HSE06 predicts that a Si dangling bond (backed by three Si, a model of the Pb1 centre) with added F near the interface of Si(001)/SiO$_2$ system (Si side of interface 2, d = 0.7 Å) (remark: one site in one model; the site was built around H, so may be tight; a lower structure may be missing; not checked against measurements) has a binding energy referenced to interstitial fluorine 7.0 Å inside the silicon (positive when bound, Fermi level at the silicon valence band edge) of 2.46 eV, an energy gained on trapping F from an interstitial site 7.0 Å deep in the Si with E$_F$ at Si midgap of 3.02 eV and a binding energy with respect to the fluorine interstitial 7.0 Å deep in the silicon (positive when bound) for a Fermi level at the silicon conduction band edge of 2.84 eV.